Simulation summary

Calculations on an orthorhombic (Pca2_1) HfO2(001) ferroelectric capacitor with Mo(110) electrodes at zero bias (8 cation planes thick, bcc Mo strained to fit the film, abrupt single-domain model, polarization counted from cubic fluorite, with 1/2 O added for each outermost cation at its top interface, polarized toward the top interface) with r²SCAN+rVV10 (remark: not checked against measurements) yield a zero-field surface-normal polarization of the local structure at mid-thickness (cubic fluorite taken as P = 0) of 52.9 μC/cm², an electric displacement at the centre of the film of 52.5 μC/cm², an out-of-plane strain at the film centre with respect to bulk constrained to the same in-plane lattice of 0.0 % and a bulk value of the average out-of-plane cation–anion polar shift of 0.29 Å.

Calculations on N_S substitutional defect at a 30° Shockley partial with S core in ZnS (F-43m, no. 216) (Burgers vector 1/6⟨112⟩, line along ⟨110⟩, glide plane (111), core structure: glide set, unreconstructed, one defect per 15.2 Å of line) with r2SCAN (remark: this method missed its lab check in Si; only the best place tried, as it's hardly bound or is repelled; includes the potential of a charged line, which depends on the cell) yield a defect–dislocation interaction energy at E_F = E_g/2 above the VBM, attraction counted as positive, charge +1 at the core and -1 in bulk of -0.38 eV.

With ωB97M-V/SMD//B3LYP-D4, we obtain for aqueous W-O scission with H3PO4 as the etching species (WO2(OH)-OWO2OH cluster for WO3) (1 further explicit water, etchant at 1 mol/L, a path on which the metal first binds the new group) (remark: this method missed its lab check; includes the metal's uptake of water; the metal may hold too few waters; forms with a further bridge, which can be much lower, were left out) an electronic energy of the pre-reaction complex with respect to the separated reactants of -83.2 kJ/mol, an electronic energy of TS1 (W–O bond formation) relative to the isolated reactants of -84.4 kJ/mol, an E_el(INT1, bond intact, new non-water group on the metal) − E_el(separated reactants) of -104.9 kJ/mol, a ΔE‡_elec (separated reactants → TS2, W–O bond formation) of -96.9 kJ/mol, an electronic energy change from separated reactants to the second intermediate, in which the metal has gained a ligand other than water and the bond is still intact of -100.7 kJ/mol and an electronic energy of the third saddle point (W-O breaking) relative to the separated-reactant limit of -61.0 kJ/mol.

Calculations on As on Ga's site in β-Ga2O3 (C2/m) (charge +1, spin 1/2, on the Ga site with 4 O at a mean 1.84 Å, about Cs symmetry, nucleus: O with 1 As at 1.80 Å and 2 Ga at 1.96 Å, 1.8 Å from the atom with the most spin) with DD-PBE0 on HSE06 geometries (remark: this charge is never the stable one) yield an isotropic part of the ¹⁷O hyperfine tensor of -160 MHz, an electron–nuclear dipolar coupling constant T for ¹⁷O (A∥ = A_iso + 2T) of -33.2 MHz and a Voronoi atomic spin population ρ of 0.191 electrons.

Calculations on gaseous BaMe2 (name: dimethylbarium) with binary-encounter-Bethe (BEB) theory on Hartree-Fock orbitals with an ωB97M-V threshold (remark: this method missed its lab check; too low, as an outer core shell is left out) yield a peak total electron-impact ionisation cross-section of 13.2 Å².

Calculations on a W-on-In substitution in zinc-blende InAs (F-43m, no. 216) (charge +1, 2 unpaired electrons, no free-carrier scattering, 1e20 defects/cm³) with PBEsol (partly with r²SCAN force constants) + T-matrix and Boltzmann transport (remark: the same calculation in r2SCAN missed its lab check on dopants that give free carriers; the defect's scattering is probably a little low; leaves out scattering by the defect's spin or reorientation; the host's gap nearly or wholly closes in this functional) yield a mean phonon relaxation rate due to defect scattering at 0.5 THz of 0.082 ns⁻¹, a mean phonon relaxation rate due to defect scattering at 1 THz of 5.1 ns⁻¹, a mean phonon relaxation rate due to defect scattering at 1.5 THz of 41 ns⁻¹ and a mean phonon relaxation rate due to defect scattering at 2 THz of 30 ns⁻¹.

Calculations on polar orthorhombic (space group No. 29) Hf0.5Zr0.5O2 co-substituted with Al (3.12% of cation sites) and Sc (3.12% of cation sites) plus compensating O-site vacancies (1.56% of O sites) (stress-free, one quasi-random Hf15Zr15AlScO63 cell, uniform polarization reversal through the tetragonal structure) with HSE06 on r²SCAN+rVV10 geometries yield a calculated energy gap (at the transition state) of 5.67 eV.

Calculations on a Sc–Sc defect pair (Sc_Hf–Sc_Hf) in monoclinic HfO2 (P21/c, no. 14) (charge -1, spin 1/2, about C1 symmetry, nucleus: O with 2 Hf at 2.03 to 2.11 Å and 1 Sc at 2.06 Å, 2.81 Å from the atom with the most spin) with HSE06 (remark: this charge is never the stable one) yield an isotropic part of the ¹⁷O hyperfine tensor of -7.00 MHz, an electron–nuclear dipolar coupling constant T for ¹⁷O (A∥ = A_iso + 2T) of -6.52 MHz, a quadrupolar coupling constant χ of oxygen-17 of -0.83 MHz, a η_EFG of 0.75, a Voronoi atomic spin population ρ of 0.037 electrons and a s-projected spin magnetization within the atom's PAW sphere of 0.001 electrons.

Calculations on an O atom (bonded to 4 Ga; to 3 Ga without the defect; 3.19 Å from the defect) at an O vacancy holding one H (charge -1; as H on metal; the missing O was bonded to 2 Ga; nearest metals Ga at 1.4 Å, Ga at 1.7 Å, Ga at 2.6 Å, In at 2.9 Å and In at 3.5 Å) in amorphous In-Ga oxide (In:Ga = 1:2) with HSE06 on r²SCAN geometries (remark: such values missed their lab check; a learned potential made the glass; metals trap two of the electrons, and in HSE06 such forms are almost never as stable as charge +1) yield a C_Q(¹⁷O) of -3.98 MHz.

With PBEsol, we obtain for a single W adatom on the Mo(110) surface whose outermost layer is one-quarter Ag (remark: not checked against measurements; the adatom is metastable, as it's lower once it enters or rearranges the surface; the added element's arrangement is assumed) a lowest hopping diffusion barrier of 1.704 eV and an activation energy for adatom exchange with a surface atom of 1.791 eV.

With RPBE on r²SCAN geometries, we obtain for Pt on W's site in W (Pm-3n) (the lowest of the inequivalent sites) (remark: not checked against measurements) a dissolution energy of Pt, referenced to bulk Pt of -0.25 eV.

Calculations on Ni substituting for Ru at the coincidence interface of RuAl(110) with Ti-terminated TiN(111) (most stable site, one solute atom per 1.64 nm², matched at 13:21 surface cells, rotated by 11.3°, TiN strained by 1.7% and -1.2%) with r2SCAN (remark: an idealized interface, with no sites tried inside the TiN) yield a closest Ni-Al separation at the solute atom of 2.43 Å, a closest Ni-Ru separation at the solute atom of 2.83 Å, a Q_Bader(Ni solute) of -1.27 e and a site volume of the Ni solute from Voronoi tessellation of 12.8 Å^3.

Calculations on a regular O atom (as a self-trapping site) near the interface of amorphous HfO2 on amorphous SiO2 (4.6 Å into the amorphous HfO2 from interface 2, at a site bonded to 2 Hf) with HSE06 (remark: one site in one model; a metastable level; the defect moves or rebonds away from this site; not converged with the cell's size; this method missed its lab check; includes rebonding) yield a vertical defect level above the valence band edge of amorphous HfO2, charge state +2 to +1 of 5.61 eV and a mass-weighted displacement ΔQ between charge states +2 and +1 of 12.6 amu^½ Å.

With RPBE on rescaled rev-vdW-DF2 geometries, we obtain for N in a subsurface interstitial site below the mixed Si–Ti terminated (131) face of C54-phase TiSi2 (axes a < b < c, 1.4 N atoms/nm², most stable site 2.15 to 4.3 Å deep) (remark: the same calculation in rev-vdW-DF2 missed its lab check on pure metals) a nitrogen absorption energy (gas reference: NH3 minus 3/2 H2, negative for exothermic uptake) of 1.71 eV and an energy relative to the N adatom of 2.09 eV.

Calculations on a Re-on-Ru substitution in RuSi (Pm-3m, no. 221) (rich limits set by the pure elements or spontaneous vacancies, ignoring other compounds) with PBEsol on r²SCAN geometries (remark: not checked against measurements) yield a dissolution energy of Re from bulk Re (Ru-rich) of 0.18 eV and a dissolution energy of Re from bulk Re (Si-rich) of -0.74 eV.

Calculations on a hydroxylated tetragonal SrTiO3(001) surface with SrO termination in reconstructed form, carrying OH that bridge two Sr and lattice OH, after 3.3 HCl per nm² have adsorbed (1.21 nm² cell) with HSE06//r²SCAN+rVV10 (remark: a rebuilt layer, which a real surface needn't reach) yield a HOMO level of the slab's upper half relative to vacuum of -7.06 eV and a LUMO level of the upper half of the slab relative to vacuum of -3.33 eV.